crystal & case & method & ²⁷Al nuclear quadrupole coupling constant (NQCC) [MHz] & EFG asymmetry (Vxx − Vyy)/Vzz & integrated spin magnetization in the atom's Voronoi volume [electrons] & s-projected spin magnetization within the atom's PAW sphere [electrons] & integrated p spin density inside the atomic PAW sphere [electrons] \\
\hline
w-aluminium nitride & substitutional Sc impurity at the Al site complexed with a substitutional Y impurity at the Al site, charge -1, spin 1/2, about C1 symmetry, nucleus: Al with 4 N at 1.85 to 1.90 Å, 5.4 Å from the atom with the most spin & HSE06 & -2.77 & 0.28 & 0.004 & 0.002 & 0.001 \\